| Crystal | Symmetry | System | Theory | Remark | Overall ΔE per removed atom [eV] |
|---|---|---|---|---|---|
| bulk Cu2O | Pn-3m | etch reaction 1/2 Cu2O(s) + Hacnac(g) → Cu(acnac)(g) + 0.5 H2O(g) (acnac = 4-iminopent-2-en-2-olate) | r2SCAN+rVV10 | - | 1.88 |
| InF3(01-12) facet | - | reaction In* + 3 F* + 2 SiCl4(g) → In vacancy + InFCl2(g) + 2 SiFCl3(g) at a top In atom (originally bonded to 6 F), 1.17 nm² cell | RPBE//r2SCAN+rVV10 | r2SCAN+rVV10 missed its lab check on which materials etch | 1.26 |
| LaF3(0001) facet | - | reaction La* + 3 F* + Sn(acac)2(g) → La vacancy + LaF2(acac)(g) + SnF(acac)(g) at a top La atom (originally bonded to 9 F), 1.33 nm² cell | rev-vdW-DF2//r2SCAN+rVV10 | r2SCAN+rVV10 missed its lab check on which materials etch | 4.71 |
| bulk YF3 | Pnma | etch reaction YF3(s) + HNMe2(g) → YF2(NMe2)(g) + HF(g) | ωB97M-V//r2SCAN+rVV10 | only r2SCAN+rVV10 has a lab check's verdict | 6.23 |
| bulk ZnO | P63mc | etch reaction ZnO(s) + 2 HCl(g) + 2 CO(g) → ZnCl2(CO)2(g) + H2O(g) | ωB97M-V//r2SCAN+rVV10 | only r2SCAN+rVV10 has a lab check's verdict | -0.24 |
| clean bixbyite In2O3(111) | - | reaction In* + 3 HCl(g) + NMe3(g) → In vacancy holding 3 H + InCl3(NMe3)(g) at a top In atom (originally bonded to 5 O), 1.78 nm² cell | ωB97M-V//r2SCAN+rVV10 | not checked against measurements; the last uptake includes an O atom's return to its site | -2.96 |
| amorphous-state AlF3 | - | reaction Al* + 3 F* + 2 Al(CH3)3(g) → Al vacancy + 3 AlF(CH3)2(g) at a top Al atom (originally bonded to 5 F), 1.39 nm² cell | rev-vdW-DF2//r2SCAN+rVV10 | r2SCAN+rVV10 missed its lab check on which materials etch; one site of one small amorphous model | 3.11 |
| SrF2(111) | - | reaction Sr* + 2 F* + 2 SiH4(g) → Sr vacancy + SrH2(g) + 2 SiH3F(g) at a top Sr atom (originally bonded to 7 F), 1.29 nm² cell | rev-vdW-DF2//r2SCAN+rVV10 | r2SCAN+rVV10 missed its lab check on which materials etch | 8.61 |
| fluorinated α-Al2O3(0001), with 15.3 F per nm² | - | reaction Al* + 3 F* + 3 H2O(g) → Al vacancy + Al(OH)3(g) + 3 HF(g) at a top Al atom (originally bonded to 3 O and 3 F), 1.37 nm² cell | ωB97M-V//r2SCAN+rVV10 | r2SCAN+rVV10 missed its lab check on which materials etch | 6.07 |
| fivefold site on the (100) surface of ScF3 | - | reaction Sc* + 3 F* + 2 SiCl4(g) → Sc vacancy + ScFCl2(g) + 2 SiFCl3(g) at a top Sc atom (originally bonded to 5 F), 1.62 nm² cell | r2SCAN+rVV10 | this method missed its lab check on which materials etch; the vacancy's form may be peculiar to r2SCAN+rVV10 | 4.56 |
| NiCl2(s) | R-3m | etch reaction NiCl2(s) + CNCH3(g) → NiCl2(CNCH3)(g) | ωB97M-V//r2SCAN+rVV10 | only r2SCAN+rVV10 has a lab check's verdict; another spin state is close in energy | 1.51 |
| β-ZrF4(-111) | - | reaction Zr* + 4 F* + HCOOH(g) → Zr vacancy + ZrF3(HCOO)(g) + HF(g) at a top Zr atom (originally bonded to 6 F), 1.80 nm² cell | r2SCAN+rVV10 | this method missed its lab check on which materials etch | 2.96 |
| surface-fluorinated β-Ga2O3(010), 11.6 F nm⁻² | - | reaction Ga* + 3 F* + CH4(g) → Ga vacancy + GaF2(CH3)(g) + HF(g) at a top Ga atom (originally bonded to 3 F and 2 O), 1.37 nm² cell | rev-vdW-DF2//r2SCAN+rVV10 | r2SCAN+rVV10 missed its lab check on which materials etch; the surface is metastable, as it has a lower form | 4.45 |
| HfF4(s) | C2/c | etch reaction HfF4(s) + 3 HCl(g) → HfFCl3(g) + 3 HF(g) | rev-vdW-DF2//r2SCAN+rVV10 | only r2SCAN+rVV10 has a lab check's verdict | 2.61 |
| surface-fluorinated rutile-type SnO2(110) with an areal F density of 9.3 nm⁻² | - | reaction Sn* + 4 F* + 3 Hhfac(g) → Sn vacancy + SnF(hfac)3(g) + 3 HF(g) at a top Sn atom (originally bonded to 5 O and 1 F), 1.29 nm² cell | rev-vdW-DF2//r2SCAN+rVV10 | r2SCAN+rVV10 missed its lab check on which materials etch; sensitive to the slab's thickness | 4.49 |
| a-HfO2 with 6.7 F/nm² | - | reaction Hf* + 4 F* + 4 SiCl4(g) → Hf vacancy + HfCl4(g) + 4 SiFCl3(g) at a top Hf atom (originally bonded to 5 F and 1 O), 1.19 nm² cell | HSE06-D3(BJ)//r2SCAN+rVV10 | r2SCAN+rVV10 missed its lab check on which materials etch; one patch of a glass that a learned potential made; the surface is metastable, as it has a lower form | 2.74 |